With r²SCAN, we obtain for CaMgAmNbO$_6$ (Pc, no. 7) a cell volume per atom of 12.1 Å³/atom.
With r²SCAN, we obtain for ZrRuRhZn (Pmmm, no. 47) a cell volume per atom of 15.2 Å³/atom.
With r2SCAN+rVV10, we obtain for K$_2$PuI$_4$Cl$_2$ (C2/m, no. 12) a cell volume per atom of 37.9 Å³/atom.
With r²SCAN, we obtain for Pd$_2$CuAu$_6$ (C2/m, no. 12) a cell volume per atom of 16.5 Å³/atom.